Within r2SCAN ΔSCF on r2SCAN+rVV10 geometries, a surface Hf atom (bonded to 5 O, and to Cl of the adsorbate; 0.8 Å below the adsorbate-free surface's top heavy atom; Hf-O 1.98 to 2.53 Å, Hf-adsorbate Cl 2.57 Å) beside reacted BCl3 (split into BCl2 (on Hf and O) and Cl (on Hf)) on HfO$_{2}$(001) (monoclinic, clean surface) (coverage 0.95 per nm²) (remark: its lab check passed, but had no case like this; the surface is metastable, as it has a lower form; other products may be lower; less sure for a transition metal in a compound) is found to have a Hf 4f7/2 binding energy shift relative to the substrate peak of -0.12 eV, an initial-state contribution to the Hf 4f7/2 core-level shift relative to the substrate peak of -0.28 eV and a final-state component of the Hf 4f7/2 CLS (referenced to the substrate line) of 0.16 eV.